Simulation summary

SrCa2SnTe4 (I4/mmm, #139), H at an interstitial site by r2SCAN, against HSE06's band edges -> defect donor level below the conduction band edge 0.67 eV, acceptor ionization energy ΔEA from the valence band edge 0.63 eV, min(ET − EV, EC − ET) for the deepest defect level 0.63 eV, ΔE_form(H_i, q = +1) at the VBM 1.18 eV
Mg31Zn8RuO40 (P4/mmm, #123), H at an interstitial site by r2SCAN, against HSE06's band edges -> defect donor level below the conduction band edge 1.14 eV, min(ET − EV, EC − ET) for the deepest defect level 1.14 eV, acceptor ionization energy ΔEA from the valence band edge 1.94 eV, ΔE_form(H_i, q = +1) at the VBM 1.84 eV